First-principles data

RPBE ΔSCF on r2SCAN+rVV10 geometries run on Pd(111) (clean surface), C atom (in CH3In; bonded to 3 H and In) of reacted InMe3 (split into CH3In (on Pd) and 2 × CH3 (on Pd)), coverage 0.95 per nm² (remark: not checked against measurements; other products may be lower; a charge-transfer final state, so the main line may lie higher) finished: ΔBE(C 1s) vs. C bonded to 3 H and In in InMe3(g) (adsorbate-free surface work function added) = -0.60 eV
RPBE ΔSCF on r2SCAN+rVV10 geometries run on W(110) (clean surface), C atom (in C5H13O2Si; bonded to 2 H, C and Si) of reacted Si(nPr)(OMe)3 (split into C5H13O2Si (on W) and CH3O (on W)), coverage 0.67 per nm² (remark: not checked against measurements; other products may be lower) finished: core-level C 1s binding-energy shift (relative to C bonded to 2 H, C and Si in gaseous Si(nPr)(OMe)3, after adding the adsorbate-free surface's work function) = -0.77 eV
r2SCAN ΔSCF on r2SCAN+rVV10 geometries run on Si(100)-(2×1):H,OH with one of each on every dimer and all OH along the same edge of the row, C atom (in C10H10Ni; bonded to H, 2 C and Ni; one of 8 alike) of reacted NiCp2 (inserted into a surface Si-Si bond), coverage 0.85 per nm² (remark: not checked against measurements; the surface is metastable, as it has a lower form; other products may be lower) finished: C 1s binding energy shift relative to C bonded to 4 H in gas-phase CH4 = -1.72 eV, C 1s CLS in the initial-state approximation, relative to C bonded to 4 H in an isolated CH4 molecule = 1.15 eV, final-state term of ΔBE(C 1s) vs. gas-phase CH4 (reference C bonded to 4 H) = -2.87 eV
PBEsol ΔSCF on r2SCAN+rVV10 geometries run on fluorinated bixbyite Y2O3(111) at a bridging F coverage of 3.1 nm⁻², C atom (in C5HF6O2; bonded to 3 F and C; C-F 1.33 to 1.38 Å, C-C 1.53 Å) of reacted hexafluoroacetylacetone (enol) (split into C5HF6O2 (on Y) and H (on O)), coverage 0.52 per nm² (remark: not checked against measurements; other products may be lower; less sure, as electrons probably drifted into a level that the hole pulls down) finished: C 1s XPS chemical shift vs. gas-phase Hhfac (reference C bound to 3 F and C, heavy-neighbor distances 1.32, 1.34, 1.35 and 1.54 Å) = -1.10 eV
PBEsol ΔSCF on r2SCAN+rVV10 geometries run on hydroxylated α-Al2O3(0001), with 15.3 bridging OH per nm², C atom (bonded to 3 H and C; one of 6 alike) of intact adsorbed In(acac)3, coverage 0.73 per nm² (remark: not checked against measurements) finished: core-level C 1s binding-energy shift (relative to C bonded to 3 H and C in gaseous In(acac)3) = -0.92 eV
r2SCAN ΔSCF on r2SCAN+rVV10 geometries run on bare, unpassivated (-111) surface of the monoclinic polymorph of ZrO2, C atom (in C4H10N; bonded to 2 H, N and C; one of 2 alike) of reacted Ta(NtBu)(NEt2)3 (split into C12H29N3Ta (on O and Zr) and C4H10N (on Zr)), coverage 0.56 per nm² (remark: not checked against measurements; other products may be lower) finished: core-level C 1s binding-energy shift (relative to C bonded to 2 H, N and C in gaseous Ta(NtBu)(NEt2)3, a mean over 6 such atoms) = -0.66 eV, initial-state part of the C 1s shift (relative to C bonded to 2 H, N and C in gaseous Ta(NtBu)(NEt2)3, a mean over 6 such atoms) = 0.54 eV, final-state (screening) part of the C 1s shift (relative to C bonded to 2 H, N and C in gaseous Ta(NtBu)(NEt2)3, a mean over 6 such atoms) = -1.20 eV
PBEsol ΔSCF on r2SCAN+rVV10 geometries run on H/Ru(0001) (1 ML, fcc hollow), C atom (in a molecule with no bond to the surface; bonded to 3 H and O; 7.3 Å above the adsorbate-free surface's top heavy atom) of intact adsorbed Hf(OMe)4, coverage 0.99 per nm² (remark: not checked against measurements; the hole is probably overscreened in this small cell; a charge-transfer final state, so the main line may lie higher) finished: core-level C 1s binding-energy shift (relative to C bonded to 3 H and O in gaseous Hf(OMe)4, after adding the adsorbate-free surface's work function) = 0.47 eV
PBEsol ΔSCF on r2SCAN+rVV10 geometries run on hydroxylated monoclinic HfO2(-111) surface (2.3 terminal OH/nm², 2.3 bridging OH/nm²), C atom (in C8H20HfN2; bonded to 2 H, N and C; one of 4 alike) of the adsorbed product of the step O-H* + O-Hf(NEt2)3* → (O)2Hf(NEt2)2* + HNEt2 (earlier: Hf(NEt2)4 binds at O-H and loses NEt2 as HNEt2), coverage 0.76 per nm² (remark: not checked against measurements; the product may have lower forms) finished: core-level C 1s binding-energy shift (relative to C bonded to 2 H, N and C in gaseous Hf(NEt2)4, a mean over 8 such atoms) = -0.59 eV
PBEsol ΔSCF on HSE06 geometries run on nitrided SiO2 layer on the basal faces of 4H-SiC, C atom (bonded to 4 Si at 1.86 to 2.00 Å; 2.8 Å from the defect's centre; 1.3 Å into the 4H-SiC from the interface at the Si face (0001) of 4H-SiC) at interstitial H (charge -1; 1.5 Å into the amorphous SiO2 from the interface at the Si face (0001) of 4H-SiC) in a stack (remark: atoms' shifts narrowly missed their lab check; one small model of the interface; includes a wider rearrangement of the stack; atoms move off their sites) finished: C 1s core-level shift relative to the mean binding energy inside defect-free 4H-SiC = -0.74 eV, initial-state component of the C 1s binding-energy shift, referenced to the average peak position inside pristine 4H-SiC = -0.71 eV, C 1s final-state shift with respect to the mean line in the interior of pristine 4H-SiC = -0.03 eV
PBEsol ΔSCF on r2SCAN+rVV10 geometries run on uncovered (100) face of Si0.5Ge0.5, reconstructed into asymmetric dimers with primitive (2×2) periodicity, C atom (bonded to 2 O, and to Ge of the surface) of intact adsorbed CO2, coverage 0.82 per nm² (remark: not checked against measurements; one random arrangement of the alloy; less sure, as electrons probably drifted into a level that the hole pulls down) finished: C 1s binding energy shift relative to C bonded to 2 O in gas-phase CO2 = -5.43 eV
HSE06 ΔSCF on r2SCAN+rVV10 geometries run on clean a-InGaZnO4 slab, C atom (in C9H17N2Zr; bonded to 3 H and N; one of 4 alike) of reacted ZrCp(NMe2)3 (split into C9H17N2Zr (on O and Zn) and C2H6N (on Ga)), coverage 0.86 per nm² (remark: not checked against measurements; one small patch, and a learned potential made the glass; other products may be lower) finished: C 1s core-level shift relative to C bonded to 3 H and N in gas-phase ZrCp(NMe2)3 = 0.92 eV
PBEsol ΔSCF on r2SCAN geometries run on 4H-SiC (P63mc), F on C's site next to Ge on Si's site, 4H polytype, charge +1, on the C site with 4 Si at 1.89 Å and the Si site with 4 C at 1.89 to 1.90 Å, atom: C with 3 Si at 1.88 to 1.91 Å and 1 Ge at 2.05 Å, 2.0 Å from the defect (remark: such values missed their lab check) finished: C 1s XPS chemical shift vs. the equivalent site in the defect-free crystal = 0.48 eV, C 1s XPS chemical shift vs. the mean of all carbon sites in the defect-free crystal = 0.51 eV
PBEsol ΔSCF on r2SCAN+rVV10 geometries run on bare Co(0001), C atom (bonded to H and 2 C, and to 2 Co of the surface) of intact adsorbed benzotriazole, coverage 1.19 per nm² (remark: not checked against measurements) finished: core-level C 1s binding-energy shift (relative to C bonded to H and 2 C in gaseous benzotriazole, 1.38 and 1.40 Å from its heavy neighbours, after adding the adsorbate-free surface's work function) = -0.59 eV
r2SCAN ΔSCF on r2SCAN+rVV10 geometries run on amorphous SiO2 with 4.1 OH per nm², C atom (in a molecule with no bond to the surface; bonded to 3 H and Si; one of 3 alike) of intact adsorbed SiMe3(NMe2), coverage 0.69 per nm² (remark: not checked against measurements; one small patch, and a learned potential made the glass; the surface is metastable, as it has a lower form) finished: C 1s core-level shift relative to C bonded to 3 H and one Si in gas-phase SiMe3(NMe2) = -0.24 eV
r2SCAN ΔSCF on r2SCAN+rVV10 geometries run on hydroxylated wurtzite ZnO(0001) surface with 5.6 OH per nm² in bridge sites, C atom (in C5H13InNO; bonded to 2 H and 2 C) of the adsorbed product of the step O-InMe(dmp)* + H2O → O-In(OH)(dmp)* + CH4 (earlier: InMe2(dmp) binds at O-H and loses Me as CH4; dmp = 3-dimethylaminopropyl), coverage 0.92 per nm² (remark: not checked against measurements; the slab has an unscreened polarization field; the product may have lower forms) finished: core-level C 1s binding-energy shift (relative to C bonded to 2 H and 2 C in gaseous InMe2(dmp)) = -1.65 eV, initial-state part of the C 1s shift (relative to C bonded to 2 H and 2 C in gaseous InMe2(dmp)) = -0.79 eV, final-state (screening) part of the C 1s shift (relative to C bonded to 2 H and 2 C in gaseous InMe2(dmp)) = -0.86 eV
PBEsol ΔSCF on r2SCAN+rVV10 geometries run on bare anatase TiO2(101), C atom (bonded to 3 H and C; one of 2 alike) of intact adsorbed iPrOH, coverage 0.86 per nm² (remark: not checked against measurements) finished: C 1s chemical shift with respect to C bonded to 3 H and C in isopropyl alcohol vapor, averaged over 2 atoms = -0.41 eV
r2SCAN ΔSCF on r2SCAN+rVV10 geometries run on β-Si3N4(0001) termination carrying 6.0 NH2 + 6.0 NH per nm², C atom (in C6H14O3V; bonded to H, O and 2 C; one of 2 alike) of the adsorbed product of the step N-H* + VO(OiPr)3 → N-VO(OiPr)2* + iPrOH, coverage 0.67 per nm² (remark: not checked against measurements; the product may have lower forms) finished: core-level C 1s binding-energy shift (relative to C bonded to H, O and 2 C in gaseous VO(OiPr)3) = -1.23 eV, initial-state part of the C 1s shift (relative to C bonded to H, O and 2 C in gaseous VO(OiPr)3) = -0.37 eV, final-state (screening) part of the C 1s shift (relative to C bonded to H, O and 2 C in gaseous VO(OiPr)3) = -0.86 eV
PBEsol ΔSCF on r2SCAN+rVV10 geometries run on hydroxylated SnO2(110) surface of rutile carrying 4.7 terminal plus 4.7 bridging OH per nm², C atom (in C4H10Ga; bonded to 2 H, C and Ga; one of 2 alike) of the adsorbed product of the step O-H* + GaEt3 → O-GaEt2* + C2H6, coverage 0.78 per nm² (remark: not checked against measurements; the product may have lower forms) finished: core-level binding-energy shift of C 1s with respect to C bonded to 2 H, C and Ga in GaEt3 vapor = -0.89 eV
PBEsol ΔSCF on r2SCAN+rVV10 geometries run on clean In2O3(111) (bixbyite, space group Ia-3), C atom (bonded to 3 H and C; 2.3 Å above the adsorbate-free surface's top heavy atom; one of 3 alike) of intact adsorbed Hf(NEtMe)4, coverage 0.56 per nm² (remark: not checked against measurements) finished: C 1s XPS chemical shift with respect to C bonded to 3 H and one C in gaseous tetrakis(ethylmethylamido)hafnium = -0.23 eV
RPBE ΔSCF on r2SCAN+rVV10 geometries run on bare, unpassivated (100) TiN, C atom (in C6H18N3Zr; bonded to 3 H and N; one of 6 alike) of the adsorbed product of the step Zr(NMe2)4 → Zr(NMe2)3* + NMe2*, coverage 0.86 per nm² (remark: not checked against measurements; the program warned about the relaxation's electronic state; the product may have lower forms; the hole is probably overscreened in this small cell) finished: core-level C 1s binding-energy shift (relative to C bonded to 3 H and N in gaseous Zr(NMe2)4, a mean over 8 such atoms, after adding the adsorbate-free surface's work function) = -1.71 eV
r2SCAN ΔSCF on r2SCAN+rVV10 geometries run on Ir(111) (clean surface), C atom (bonded to O and 2 C, and to Ir of the surface; C-O 1.44 Å, C-C 1.50 to 1.51 Å, C-surface Ir 2.18 Å; one of 2 alike) of intact adsorbed Ir(acac)3, coverage 0.63 per nm² (remark: not checked against measurements) finished: core-level C 1s binding-energy shift (relative to C bonded to O and 2 C in gaseous Ir(acac)3, after adding the adsorbate-free surface's work function) = -0.86 eV, initial-state part of the C 1s shift (relative to C bonded to O and 2 C in gaseous Ir(acac)3, after adding the adsorbate-free surface's work function) = 1.51 eV, final-state (screening) part of the C 1s shift (relative to C bonded to O and 2 C in gaseous Ir(acac)3, after adding the adsorbate-free surface's work function) = -2.37 eV
CCSD(T) with a fixed core hole on r2SCAN+rVV10 geometries run on gaseous dichlorodimethylsilane (SiMe2Cl2), C atom (bonded to 3 H and Si; one of 2 alike), isolated molecule finished: C 1s binding energy shift relative to C bonded to 4 H in gas-phase CH4 = -0.33 eV
HSE06 ΔSCF on r2SCAN+rVV10 geometries run on bare MgO(100), C atom (bonded to O and Co; one of 2 alike) of intact adsorbed CoCp(CO)2, coverage 0.71 per nm² (remark: not checked against measurements; less sure, as electrons probably drifted into a level that the hole pulls down) finished: core-level C 1s binding-energy shift (relative to C bonded to O and Co in gaseous CoCp(CO)2) = -0.33 eV
RPBE ΔSCF on r2SCAN+rVV10 geometries run on O(2×1)/Mo(110) with threefold-hollow adsorption at θ_O = 0.5, C atom (bonded to 2 H and 2 C; one of 2 alike) of intact adsorbed BuOH, coverage 0.89 per nm² (remark: not checked against measurements; the hole is probably overscreened in this small cell) finished: core-level C 1s binding-energy shift (relative to C bonded to 2 H and 2 C in gaseous BuOH, a mean over 2 such atoms, after adding the adsorbate-free surface's work function) = -0.22 eV